Within HSE06, a (110)-oriented surface of Ta3W4Mo (P4/mmm) (4.5 Å film) (remark: doubtful: it includes the strain energy of another functional's geometry) is found to have a surface energy per unit area of 3.35 J/m^2. antifluorite Li2S (Fm-3m) was studied in vdW-DF, where its computed energy band gap equals 3.69 eV. Within HISS, a substitutional Rh impurity at the Ir site (Rh_Ir) in La3IrO7 (Cmcm) (1 in 4) is found to have a net spin magnetisation per cell of 8 Bohr magnetons and a maximum spin magnetic moment on a single atom of 1.305 Bohr magnetons. Ti6Pt7Al16 (Fm-3m) was studied in LDA, where its formation energy per atom equals -0.83 eV per atom. A (100)-oriented surface of SrRuRhP2 (I-4m2) (5.9 Å film) was studied in HSE06 (remark: doubtful: it includes the strain energy of another functional's geometry), where its surface energy per unit area equals 1.55 J/m^2. ZnGa2Se2S2 (P-42m) was studied in PBEsol, where its mean atomic volume equals 21.8 Å^3/atom. Ba substituting for Ca in SrCaO4 (C2) (1 in 9) was studied in r2SCAN+D4, where its computed widest band gap in the vicinity of the Fermi level equals 3.626 eV and its computed E_gap (HOMO-LUMO) equals 3.626 eV. Within r2SCAN, a (11-20)-oriented surface of Fe (P6/mmm) (3.8 Å film) is found to have a surface energy per unit area of 2.24 J/m^2. In the lab, Fe (phase not stated) shows a mean surface energy of 2.1 J/m² (generally measured just below melting point). Within r2SCAN, a neutral Ge-on-Au antisite (Ge_Au) (site 3 of 3) in Ba2Au4AlGe3 (P-4m2) (30-atom cell) is found to have an average displacement of first-nearest-neighbor atoms away from the defect site of 0.025 Å and a largest host-atom relaxation distance of 0.148 Å. Within vdW-DF-C09, a substitutional Ti impurity at the Zr site (Ti_Zr) in ZrNb3C3 (R3m) (1 in 4) (remark: doubtful: it includes the strain energy of another functional's geometry) is found to have an energy of substitution of -0.09 eV. Within r2SCAN, Zr2Ga (P63/mmc) is found to have a N(E) within ~0.2 eV of E_F of 0.879 states/eV per atom. A (10-10)-oriented surface of MgCN2 (R-3m) (4.7 Å film) was studied in HISS, where its electron affinity (EA) equals 3.36 eV.